CH3C(O)CHCHCHCH(a) → CH3C(O)CHCCHCH(a) + H(a) on the Ir(111) facet
functional: optB88-vdW//rev-vdW-DF2
remark: not checked against measurements
reaction energy (each species adsorbed separately): -0.23 eV

SiBr2CH3* → CH3* + SiBr2* on Si-terminated NbSi2(10-12)
functional: rev-vdW-DF2
remark: not checked against measurements
reaction energy (each species adsorbed separately): 0.01 eV

surface reaction Si2H6* → SiH3SiH2* + H* on the silicon-terminated (111) face of C54-phase TiSi2 at an initial N(CH3)2 coverage of 3.7 per nm², 1.36 nm² cell
functional: rev-vdW-DF2
remark: not checked against measurements; an adsorbed state may be short-lived; it may split as it lands
reaction energy (each species adsorbed separately): -0.35 eV

CH3C(CH2)(CH3)N* → CH3C(CH2)CH3* + N* on the Mo/N-terminated β-Mo2N(001) surface
functional: optB88-vdW//rev-vdW-DF2
remark: not checked against measurements
reaction energy (each species adsorbed separately): -0.38 eV

SiI_ads → I_ads + Si_ads step on the Si-terminated TaSi2(10-12) surface
functional: rev-vdW-DF2
remark: not checked against measurements; the surface itself rearranges
reaction energy (each species adsorbed separately): -0.30 eV

otherwise hydrogen-covered germanium (001)-(2×1) surface, reaction SiH2(g) → SiH2* (addition to dangling bonds; the Si atom bridges the two sites) at the two atoms of one dimer (bare Ge and bare Ge), 2.56 nm² cell
functional: r2SCAN+rVV10
remark: not checked against measurements; a structure isn't fully relaxed
reaction energy (from the separated reactants to the product): -3.32 eV

CaMgSi2O6 (amorphous), reaction Si-O + H2O → Si-OH + H-O of one molecule with one Si-O bond, at one 1.62 Å bond picked as typical, with the attacked Si bonded to 4 O, and the leaving O to 1 Si and 2 Ca at angles of 94° and 108° to the bond
functional: r2SCAN on r2SCAN+rVV10 geometries
remark: the same calculation in r2SCAN+rVV10 missed its lab check on reaction energies; a learned potential made the glass; other bonds change too; the search is unsure in glasses with a metal
reaction energy (from the free gas and the empty glass, negative if favourable): 0.01 eV

amorphous SiO2 functionalized with Si-CH3 at 4.1 groups per nm², etch step (*O)3Si(CH3) + HF(g) → (*O)2SiF(CH3) + *OH (HF breaking the Si-O back bond), at the Si that starts bonded to O at 1.61, O at 1.64, O at 1.66 and C at 1.84 Å, whose 1.66 Å bond breaks, 1.45 nm² cell
functional: r2SCAN+rVV10
remark: not checked against measurements; may include the release of crowding strain; one patch of a glass that a learned potential made; one site of one small amorphous model
reaction energy (from the separated reactants to the product): -1.68 eV

the reaction Mo((CH3)3CN)Cl2* → MoCl2* + (CH3)3CN* on Mo(110)
functional: r2SCAN+rVV10//rev-vdW-DF2
remark: this method puts whole depositions too far uphill; a bond is so stretched that an adsorbate may be little more than its pieces
reaction energy (each species adsorbed separately): -0.78 eV

the reaction CH3C* → CH3* + C* on Rh(211)
functional: RPBE//rev-vdW-DF2
remark: not checked against measurements
reaction energy (each species adsorbed separately): 0.25 eV

SiCl2N(C(CH3)(NCH(CH3)2))(CH(CH3)2)* → SiClN(C(CH3)(NCH(CH3)2))(CH(CH3)2)* + Cl* on Si-terminated CoSi2(111)
functional: optB88-vdW//rev-vdW-DF2
remark: not checked against measurements
reaction energy (each species adsorbed separately): 0.09 eV

reaction chain-C6* → 2 CCC* on Si-terminated tetragonal WSi2(112), chain-C6: a chain of bare carbon atoms
functional: optB88-vdW//rev-vdW-DF2
remark: not checked against measurements; the surface itself rearranges
reaction energy (each species adsorbed separately): 0.52 eV

CH3C(CH3)NH(ads) → CH3C(CH3)N(ads) + H(ads) on ε-TaN(10-11) (N termination)
functional: r2SCAN+rVV10//rev-vdW-DF2
remark: not checked against measurements
reaction energy (each species adsorbed separately): -0.30 eV

bare TiN(100), reaction MoO2Br2 → MoO2Br* + Br* at a full inhibitor layer of acetylacetone (enol) (bound by Hacac → C5H7O2* + ½ H2; 3.4 per nm²), 1.78 nm² cell
functional: optB88-vdW//r2SCAN+rVV10
remark: not checked against measurements
reaction energy (from the separated reactants to the adsorbed products): -0.58 eV

amorphous Al2O3 surface bearing 7.2 OH groups per nm², reaction [C4H12NSi]* + Ru(tmm)(CO)3 → [C4H12NSi]Ru(tmm)(CO)2* + CO (Ru(tmm)(CO)3 = tricarbonyl(trimethylenemethane)ruthenium) at a full inhibitor layer of bis(dimethylamino)dimethylsilane (bound by SiMe2(NMe2)2 + H* → SiC4H12N* + C2H7N; 1.8 per nm²), 1.11 nm² cell
functional: ωB97M-V//r2SCAN+rVV10
remark: not checked against measurements; one patch of a glass that a learned potential made; the slab has a lower form
reaction energy (from the separated reactants to the adsorbed products): 0.61 eV
reaction energy (from the separated reactants to the separated products): 0.61 eV

reaction SiH2OC(CH3)(CHC(CH3)(O))* → SiHOC(CH3)(CHC(CH3)(O))* + H* on Sc/Si-terminated ScSi(010) (axes c < a < b)
functional: RPBE//rev-vdW-DF2
remark: not checked against measurements; the program warned about an electronic state
reaction energy (each species adsorbed separately): -0.27 eV

CCHCHCO(a) → CCHCHC(a) + O(a) on the Ni(111) facet
functional: rev-vdW-DF2
remark: not checked against measurements
reaction energy (each species adsorbed separately): -0.28 eV

the reaction CH2CCHCCH2* → CH2CCHCCH* + H* on Si-terminated PtSi(011) (axes b < a < c)
functional: optB88-vdW//rev-vdW-DF2
remark: not checked against measurements
reaction energy (each species adsorbed separately): -0.11 eV

dissociation of adsorbed CH2C(CH2)C(CH2)CH2 into adsorbed CH2C(CH)C(CH2)CH2 and adsorbed H on the Ru/Si-terminated (110) surface of CsCl-type RuSi
functional: optB88-vdW//rev-vdW-DF2
remark: not checked against measurements
reaction energy (each species adsorbed separately): 0.64 eV

pristine Pt(111), reaction BuSH → C4H9S* + H* (by C-H scission; BuSH = butanethiol), 1.07 nm² cell
functional: r2SCAN+rVV10
remark: not checked against measurements; its electronic state is in doubt
reaction energy (from the separated reactants to the adsorbed products, with the surface annealed): -2.07 eV

pristine W(110), reaction SiMe3(NEt2) → SiMe3* + NEt2* (SiMe3(NEt2) = (diethylamino)trimethylsilane), 1.13 nm² cell
functional: optB88-vdW//r2SCAN+rVV10
remark: not checked against measurements
reaction energy (from the separated reactants to the adsorbed products, with the surface annealed): -1.94 eV

the reaction Al(iPr-amd)(C2H5)* → Al(iPr-amd)* + C2H5* on Al/Ni-terminated NiAl(110), iPr-amd: N,N'-diisopropylacetamidinate
functional: rev-vdW-DF2
remark: this method puts whole depositions too far uphill
reaction energy (each species adsorbed separately): 0.38 eV

SiF2I* dissociation to SiFI* + F* on Si-terminated IrSi(011) (cell axes ordered b < a < c)
functional: rev-vdW-DF2
remark: not checked against measurements
reaction energy (each species adsorbed separately): -0.52 eV

(0001) surface of rhenium carrying 8.6 O per nm² on the terrace, etch step *ReO2 + *O → ReO3(g) (the Re is an adatom, and takes O from the terrace), 1.05 nm² cell
functional: rev-vdW-DF2//r2SCAN+rVV10
remark: not checked against measurements; the open-shell product is less sure
reaction energy (to the separated products): 4.54 eV
desorption energy of the gaseous product: 3.87 eV
desorption energy of the gaseous product (from its lowest adsorbed form found): 3.98 eV

otherwise clean Si(001)-(2×1) surface, reaction B(C2H5)2* → BC2H5* + H* + C2H4(g) (β-hydride elimination; the group's β H atom goes to a surface Si atom that is two bonds from its site) at the two atoms of one dimer (Si-B(C2H5)2 and Si-H), 2.36 nm² cell
functional: r2SCAN+rVV10
remark: not checked against measurements
reaction energy (to the separated products): 2.27 eV

cyclo[CH(SiH2)CHCHCHCH]* -> (Cp)* + SiH2* on Ni/Si-terminated NiSi(111)
functional: r2SCAN+rVV10//rev-vdW-DF2
remark: not checked against measurements
reaction energy (each species adsorbed separately): -0.38 eV

reaction Ru(Me-amd)2* + H* → Ru(Me-amd)* + HMe-amd* on Ru(0001), HMe-amd: N,N'-dimethylacetamidine, Me-amd: N,N'-dimethylacetamidinate
functional: r2SCAN+rVV10//rev-vdW-DF2
remark: this method puts whole depositions too far uphill
reaction energy (each species adsorbed separately): 0.44 eV

amorphous carbon-doped silicon oxide (SiCOH) with a methyl/Si molar ratio of two thirds (represented by Si27C18O45H54), reaction Si-CH3 + H2 → Si-H + CH4 of one molecule with one Si-CH3 bond, at one 1.83 Å bond picked as typical, with the attacked Si bonded to 3 O and 1 C, and the leaving C to 3 H and 1 Si at angles of 109°, 111° and 112° to the bond
functional: r2SCAN on r2SCAN+rVV10 geometries
remark: the same calculation in r2SCAN+rVV10 missed its lab check on reaction energies; the glass is a bond-switching model
reaction energy (from the free gas and the empty glass, with the by-product removed to the gas, negative if favourable): -0.20 eV

reaction Ni(dmap)2* → Ni(CH3N(CH2)CH2CH(CH3)O)(dmap)* + H* on Ni-terminated δ-Ni2Si(100) (axes b < a < c), dmap: 1-dimethylamino-2-propoxide
functional: r2SCAN+rVV10//rev-vdW-DF2
remark: this method puts whole depositions too far uphill
reaction energy (each species adsorbed separately): -0.54 eV

a-Si3N4 with an areal density of 4.3 per nm² for NH2 and 4.3 per nm² for NH, reaction RuO4 → RuO4* (in which the surface's Si-N bond parts) at a full inhibitor layer of benzenethiol (bound by PhSH + NH2* → C6H5S* + NH3; 3.4 per nm²), less one molecule per cell,, 1.16 nm² cell
functional: r2SCAN+rVV10
remark: not checked against measurements; its edge-sharing tetrahedra may be unusually reactive; one patch of a glass that a learned potential made; other bonds change too; the slab has a lower form
reaction energy (from the separated reactants to the adsorbed products): 0.51 eV

AlH3F* + TaF4* -> TaHF4* + AlH2F* on Al-terminated Al3Ta (110)
functional: r2SCAN+rVV10//rev-vdW-DF2
remark: this method puts whole depositions too far uphill
reaction energy (each species adsorbed separately): -0.28 eV

surface reaction Al(CH2CHCH2)I2_ads → Al(CH2CHCH2)I_ads + I_ads on IrAl(110), Al/Ir termination
functional: RPBE//rev-vdW-DF2
remark: this method puts whole depositions too far uphill
reaction energy (each species adsorbed separately): -0.24 eV